DFT results

Formula; Space group; Case; Method; Remark; Result
TaTi2Fe; Ama2; -; r²SCAN+rVV10; -; density of states N(E) averaged over approximately EF ± 0.4 eV 1.008 states/eV per atom
Ta2Nb9; C2/m; -; PBEsol; -; density of states N(E) averaged over approximately EF ± 0.4 eV 1.385 states/eV per atom
GdS2 (gadolinium disulfide); P21/c; (0 0 1) facet, thickness t = 15.5 Å; PBEsol; -; "mean nearest-neighbour distance 2.499 angstrom; film thickness t from the outermost nuclear positions 13.87 angstrom; closest atom–atom distance 2.158 angstrom"
Ag6Au2Al; Immm; -; PET-OMAD-S (machine-learned potential); -; bulk elastic modulus 122 GPa
MoWSi2Ge2; Cmmm; -; optPBE-vdW; -; theoretical band gap 0.0 eV
lisiguangite (CuPtBiS3); -; -; HSE12s; -; "theoretical largest Eg near the Fermi energy 1.624 eV; theoretical E_LUMO − E_HOMO 1.624 eV"
intermetallic Au4Cu2Zn3; C2/m; -; PET-OMAD-S (machine-learned potential); -; E_form -0.2 eV per atom
copper zinc gallium telluride Cu2ZnGaTe4; I-42m; Mn atom occupying a Cu lattice site, 1 out of 8; PBEsol; -; ΔE_sub 0.2 eV
In3Ga4P5As2; Cm; neutral Ga-on-As antisite (next to 4 Ga), 42-atom cell; PBEsol+D3; doubtful: the moment doesn't fit the electron count, so bands are partly filled on this k-mesh; "total magnetic moment per cell 1.08 μB; maximum site-projected spin moment 0.094 μB"
cesium gadolinium sulfide CsGdS2; R-3m; Ba atom occupying a Cs lattice site, 1 out of 7; HSE06; doubtful: it includes the strain energy of another functional's geometry; ΔE_sub -0.2 eV
TiMo2Ge6; C222; Si substituting for Ge (next to 5 Ge, 2 Mo and 3 Ti), 1 in 24; LDA; -; density of states N(E) averaged over approximately EF ± 0.4 eV 0.400 states/eV per atom
Cu4ZnSn; F-43m; -; HSE06; -; density of states N(E) averaged over approximately EF ± 0.4 eV 0.214 states/eV per atom
titanium palladium silicide TiPdSi; Pnma; Ge atom occupying a Si lattice site, 1 out of 8; r2SCAN; -; "cell length a 6.345 angstrom; lattice constant b 3.778 angstrom; unit cell dimension c 7.406 angstrom; doped-site bond distance d_avg, averaged over the 9 nearest neighbours 2.614 angstrom; atomic volume change ΔΩ/Ω0 0.657 %"
Sr2SnO4 (strontium orthostannate); Cmce; (1 1 0) facet, thickness t = 13.0 Å; r²SCAN+D3(BJ); -; EA 2.5 eV
SnGe2Se6; C2/c; -; PET-MAD-S 1.6+D3(BJ) (machine-learned potential); -; E_form -0.3 eV per atom
intermetallic HfPd8Al2; Immm; -; HISS; -; density of states N(E) averaged over approximately EF ± 0.4 eV 0.246 states/eV per atom